Simulation summary

Task: estimate the r2SCAN+D4 result for a neutral N vacancy (V_N) (site 3 of 4) in ordered In0.5Al0.5N (Pmn2_1, orthorhombic) (32-atom host supercell) (remark: doubtful: the moment doesn't fit the electron count, so bands are partly filled on this k-mesh).
Answer: total spin magnetic moment of the cell 0.629 μ_B and highest spin moment of any atom 0.029 μ_B

Task: estimate the PET-OMat-S (machine-learned potential) result for Ta2WCo9 (P-3m1, trigonal).
Answer: elastic stiffness constant C44 112.0 GPa, Poisson's ratio from the Hill-averaged bulk and shear moduli 0.267, longitudinal wave velocity of the polycrystalline aggregate 5.646 km s⁻¹, transverse elastic wave velocity in the polycrystal 3.185 km s⁻¹ and Debye temperature ΘD from the average sound velocity 462.3 K

Task: estimate the HISS result for NiHfAs2 (100) (P4/nmm, tetragonal) (9.5 Å thick).
Answer: workfunction 4.6 eV

Q: What does PBEsol give for neutral Se on the Co site (Se_Co) in a sheet of CoPtSe4 (vs. pure elements, 36 atoms/cell)?
A: The formation energy is 1.0 eV.

Task: estimate the HSE06 result for Bi substituting for Si in KLaSiSe4 (P21) (1 in 4).
Answer: calculated widest gap in the density of states around EF 1.556 eV, calculated E_LUMO − E_HOMO 0.822 eV, total spin magnetic moment of the cell 1 μ_B and highest spin moment of any atom 0.256 μ_B

Q: What does r2SCAN+SOC give for a neutral Au vacancy (V_Au) in CaAuCuGe2 (I-4m2, tetragonal) (vs. pure elements, 25 atoms/cell)?
A: The formation energy is 0.9 eV.

Task: estimate the r2SCAN result for neutral W on the Ti site (W_Ti) in Ti2WAl (P4/mmm, tetragonal) (32-atom host supercell).
Answer: mean density of states in a window of roughly ±0.4 eV centred on EF 0.589 states/eV per atom

Q: What does HSE12 give for C substituting for P in Ga3Al3N4P2 (P-4m2) (1 in 8)?
A: The calculated widest gap in the density of states around EF is 1.088 eV and the calculated E_LUMO − E_HOMO is 0.000 eV.

Q: What does OFR2 give for La3Cu3Al (P2_1/m, monoclinic)?
A: The mean density of states in a window of roughly ±0.4 eV centred on EF is 0.904 states/eV per atom.

Q: What does PET-OMAD-S (machine-learned potential) give for the neutral C interstitial (C_i) in Cr5B2Ge (I4/mcm, tetragonal) (vs. pure elements, 32 atoms/cell)?
A: The formation energy is 1.8 eV.

Q: What does r2SCAN+rVV10 give for Ca2RuSi2 (C2/m, monoclinic)?
A: The V/N is 21 Å³ per atom.

Task: estimate the LDA result for CaY2O2 (100) (I4/mmm, tetragonal) (5.8 Å thick).
Answer: workfunction 2.6 eV

Task: estimate the HSE06 result for MgHgZnS3 (P3m1, trigonal).
Answer: calculated widest gap in the density of states around EF 1.940 eV and calculated E_LUMO − E_HOMO 1.940 eV

Task: estimate the HSE06 result for Hf3O (11-20) (P6_322, hexagonal) (8.3 Å thick).
Answer: calculated band-gap energy 0.0 eV

Task: estimate the HSE06 result for cubic dipotassium hexafluoromanganate.
Answer: calculated widest gap in the density of states around EF 5.824 eV, calculated E_LUMO − E_HOMO 5.824 eV and highest spin moment of any atom 2.657 μ_B

Q: What does PBEsol+DMFT give for a neutral Hf vacancy (V_Hf) (site 1 of 3) in Hf5Ti2C7 (C2/m, monoclinic) (42-atom host supercell)?
A: The long-time d-shell moment in the paramagnet (maximum over sites) is 0.059 μ_B and the largest instantaneous d-shell magnetic moment is 1.470 μ_B.

Task: estimate the PBEsol result for a neutral Sc vacancy (V_Sc) in YScO2 (R-3m, rhombohedral) (28-atom host supercell) (remark: doubtful).
Answer: total spin magnetic moment of the cell 0.344 μ_B and highest spin moment of any atom 0.016 μ_B

Q: What does r2SCAN give for ScZrRuCo (P4mm) (remark: doubtful)?
A: The highest spin moment of any atom is 1.160 μ_B.

Task: estimate the r2SCAN+rVV10 result for HfZr3Ir4Ni4 (Cm, monoclinic).
Answer: heat of formation -0.7 eV atom⁻¹

Task: estimate the HSE06 result for the (100) surface of V8Ir (I4/mmm) (17.8 Å film).
Answer: mean density of states in a window of roughly ±0.2 eV centred on EF 0.727 states/eV per atom

Task: estimate the LDA result for Nb4AgSnC2 (11-20) (P-6m2, hexagonal) (7.9 Å thick).
Answer: mean density of states in a window of roughly ±0.2 eV centred on EF 0.659 states/eV per atom

Task: estimate the r2SCAN result for Cd replacing Mg (Cd_Mg) (next to 12 Cu and 4 Mg) in SrMg3Cu8 (P3m1, trigonal) (site fraction 1/9).
Answer: mean density of states in a window of roughly ±0.4 eV centred on EF 0.326 states/eV per atom

Q: What does SCAN+rVV10 give for InGa3V4O16 (C2, monoclinic)?
A: The effective mass of electrons is 1.70 m₀.

Task: estimate the DD-r2SCANH result for Ni replacing Cu (Ni_Cu) (site 2 of 2) in CuBiO2 (P-1, triclinic) (site fraction 1/6).
Answer: calculated widest gap in the density of states around EF 1.750 eV, calculated E_LUMO − E_HOMO 1.750 eV, total spin magnetic moment of the cell 1 μ_B and highest spin moment of any atom 0.990 μ_B